* Ti6NbAl5 [P2/m], at 16 GPa: BLYP density of states within about 0.4 eV of the Fermi level 0.762 states/eV per atom
* AuAlSiO4 [I-4]: DFT (LDA) (remark: doubtful: it includes the strain energy of another functional's geometry) energy of formation -2.35 eV/atom
* Ba<sub>3</sub>SrFe<sub>2</sub>S<sub>9</sub> [P3m1, trigonal]: WC (remark: not the ground state; doubtful: it includes the strain energy of another functional's geometry) energy of formation -1.25 eV/atom
* ordered Sb<sub>3</sub>Te<sub>0.5</sub>Se<sub>1.5</sub> [Pm, monoclinic]: SCAN density of states within about 0.2 eV of the Fermi level 0.422 states/eV per atom
* VBiO3 [Pm-3m], on the lattice of AlBiO3: r2SCAN+SOC net moment 0.32 μB/atom
* Nb<sub>4</sub>CoPt<sub>3</sub>Si<sub>4</sub> [Pm, monoclinic]: DFT-r2SCAN volume 14.7 Å³/atom
* LiTiRhPb [F-43m, cubic]: DFT-HSE06 calculated band gap 1.47 eV
* Li<sub>6</sub>PSe<sub>5</sub>Cl [F-43m, cubic]: mTASK mean electron mass 0.40 m_e
* Ca<sub>2</sub>Pd<sub>2</sub>InSn<sub>3</sub> [Cm, monoclinic]: DFT-r2SCAN volume 23.0 Å³/atom
* Au8Ag [I4/mmm], +1% uniaxial strain along [110]: r2SCAN+rVV10 (remark: doubtful) density of states within about 0.2 eV of the Fermi level 0.236 states/eV per atom
* LaFe<sub>2</sub>Sn [P6<sub>3</sub>/mmc, hexagonal]: PBEsol+DMFT largest lasting moment of a d shell in the paramagnet 1.367 μB, largest instantaneous moment of a d shell 2.125 μB, mass enhancement of the quasiparticles 3.075
* LaPdCuLi [R3m, rhombohedral], sheared by +2.4% between the [11-20] and [1-100] axes: PET-OMat-S (machine-learned potential) energy relative to the unstrained cell 0.966 meV/atom, shear stress 0.628 GPa
* Cu<sub>2</sub>HfSSe<sub>2</sub> [C2/m, monoclinic]: DFT-HSE06 calculated smallest direct gap 1.617 eV, median energy of the optical transitions 5.177 eV
* HfAu<sub>4</sub> [I4/mmm, tetragonal]: rMS-RPBEl density of states within about 0.2 eV of the Fermi level 0.344 states/eV per atom
* C<sub>10</sub>H<sub>18</sub>Br<sub>2</sub>N<sub>4</sub>S<sub>2</sub>Sn [P-1, triclinic]: DD-PBE0 calculated band gap 5.72 eV
* germanium(II) selenide [P6<sub>3</sub>/mmc, hexagonal], biaxial ε<sub>∥</sub> = +1.2%, (10-10) plane: MACE-MPA-0 (machine-learned potential) energy relative to the unstrained cell 2.282 meV/atom, mean in-plane stress, positive in tension 1.297 GPa
* ordered Hg<sub>0.2</sub>Mg<sub>0.4</sub>Zn<sub>0.4</sub>Se<sub>0.2</sub>Te<sub>0.8</sub> [Cm, monoclinic]: PBE0-1/3 calculated band gap 2.24 eV
* TiCu<sub>4</sub>Cd [F-43m, cubic]: DFT-HSE06 bulk modulus 125 GPa
* NiPtAu<sub>2</sub>Ag<sub>4</sub> [Pm, monoclinic], (001) biaxial strain, ε<sub>∥</sub> = +3%, ε<sub>⊥</sub> = 0: CHGNet 0.3.0 (machine-learned potential) energy relative to the unstrained cell 19.05 meV/atom, mean in-plane stress, positive in tension 5.181 GPa
* V<sub>10</sub>NbW [C2/m, monoclinic], Immm-ordered: DFT-r2SCAN volume 13.9 Å³/atom
* Ta<sub>2</sub>WS<sub>2</sub>Se<sub>4</sub> [P3m1, trigonal]: HSE03 calculated band gap 0.00 eV
* SnBiSe<sub>3</sub> [R-3, rhombohedral]: HSE06+D3 density 6.286 g/cm³, mean distance to the nearest neighbour 2.629 Å, lattice constant a 7.021 Å, lattice constant c 20.96 Å, mean distance from the Sn site to its 4 nearest neighbours 2.588 Å
* Ag<sub>6</sub>Cu [R-3, rhombohedral]: DFT-r2SCAN volume 16.5 Å³/atom
* Fe3Co3Pt2 [Fmmm], -2.25% biaxial strain in the (010) plane: DFT-PBEsol density of states within about 0.2 eV of the Fermi level 1.025 states/eV per atom, spin polarisation near the Fermi level -40.16 %, largest spin moment on one atom 2.695 μB, mean in-plane stress, positive in tension -7.143 GPa
* Cu<sub>5</sub>InF<sub>8</sub> [R-3m, rhombohedral]: MN15-L density of states within about 0.4 eV of the Fermi level 0.902 states/eV per atom
* Cd<sub>7</sub>S<sub>5</sub>SeTe [R3m, rhombohedral]: DFT-r2SCAN density 5.016 g/cm³, mean distance to the nearest neighbour 2.576 Å, lattice constant a 4.259 Å, lattice constant c 72.95 Å, mean distance from the Cd site to its 4 nearest neighbours 2.611 Å
* PbMg<sub>2</sub>Zn<sub>2</sub>SeTe<sub>4</sub> [Cm, monoclinic]: DFT-r2SCAN hole mass (harmonic mean over directions) 0.645 m_e
* FePd [R-3m]: DFT-PBEsol energy of formation 0.03 eV/atom
* Ta3MoCo3Al [P-6m2]: DFT-r2SCAN energy of formation 0.26 eV/atom
* silver(I) sulfite [P2<sub>1</sub>/c, monoclinic]: DFT-PBEsol energy of formation -0.73 eV/atom; vs experiment: formation enthalpy = -117.3 kcal/mol, or -0.8478 eV/atom (298 K)
* Pb<sub>3</sub>SSe<sub>2</sub> [P-3m1, trigonal], biaxial ε<sub>∥</sub> = +0.75%, (0001) plane: PBEsol0 calculated band gap 1.14 eV
* SiCl<sub>3</sub> [R-3, rhombohedral], (0001) biaxial strain, ε<sub>∥</sub> = -2.4%, ε<sub>⊥</sub> = 0: HLE17 (remark: doubtful) hole mass (harmonic mean over directions) 3.463 m_e